First-principles data

crystal; case; theory; remark; lattice heat conductivity for 1 × 10¹⁷ defects per cubic centimetre at 300 K [W/m·K]; 300 K lattice thermal conductivity at a defect density of 1E18 cm-3 [W/m·K]; lattice thermal conductivity (LTC) with 1 × 10^19 defects/cm^3 at T = 300 K [W/m·K]; phononic thermal conductivity at 300 K with 1 × 10²⁰ defects per cubic centimeter [W/m·K]
4H-carborundum; I_C center, 4H polytype, hexagonal (h) C site, charge +3, no free-carrier scattering, averaged over directions; r²SCAN + T-matrix and Boltzmann transport; "this method missed its lab check on dopants that give free carriers; the defect's scattering is probably a little low"; 422; 387; 292; 138